| formula | symmetry | method | result |
|---|---|---|---|
| ZrPd₆Au | P4/mmm | DFT (r2SCAN) | unscreened intraband plasma energy 4.50 eV; smallest principal value of unscreened ħω_p 3.94 eV; lowest-energy plasmon 8.81 eV; solar absorptance αs (opaque) 40 %; light transmittance τv of a 10 nm layer 15 %; energy width ΔE of the hyperbolic window 0.00 eV |
| Y₂Cu₃Ga | Fmmm | DFT (r2SCAN) | unscreened intraband plasma energy 4.25 eV; smallest principal value of unscreened ħω_p 3.74 eV; lowest-energy plasmon 12.98 eV; −Re(ε)/Im(ε) at a wavelength of 633 nm 1.4; solar absorptance αs (opaque) 30 %; light transmittance τv of a 10 nm layer 47 % |
| MgZrFe₄ | F-43m | DFT (r2SCAN) | unscreened intraband plasma energy 3.56 eV; lowest-energy plasmon 15.16 eV; −Re(ε)/Im(ε) at a wavelength of 633 nm 0.04; solar absorptance αs (opaque) 39 %; light transmittance τv of a 10 nm layer 23 %; avg. Im ε_inter for λ from 800 to 2500 nm 48 |
| Pd4AuIn3 | P4/mmm | DFT (r2SCAN) | unscreened intraband plasma energy 6.72 eV; smallest principal value of unscreened ħω_p 6.66 eV; lowest-energy plasmon 11.15 eV; −Re(ε)/Im(ε) at a wavelength of 633 nm 1.1; solar absorptance αs (opaque) 29 %; light transmittance τv of a 10 nm layer 52 % |